freestanding (100)-oriented ZrO₂ thin film 2 cation layers thick, cut from the ferroelectric orthorhombic Pca2_1 phase, polarization along c, H₂O adsorbed on both sides, 2 per side per 26 Å² surface cell
functional: HSE06 on r²SCAN+rVV10 geometries
remark: the same calculation in r2SCAN+rVV10 missed its lab check; rough, as the bare film leaves this phase
reaction energy per H₂O taken up by the bare film (negative if exothermic): -0.973 eV